Computed values

We ran r²SCAN on a sheet of ReMoSe4 and found that its electron work function is 4.4 eV.

When a sheet of WPI (-3% biaxial strain in its plane) is calculated with LDA (remark: doubtful), the electron work function is 3.2 eV.

When a 2D sheet of WVS4 (in-plane ε_xx = ε_yy = -1.5%) is calculated with r²SCAN, the electron work function is 5.9 eV.

We ran r²SCAN on a two-dimensional crystal of SnTaS$_{2}$Te$_{2}$ and found that its electron work function is 5.0 eV.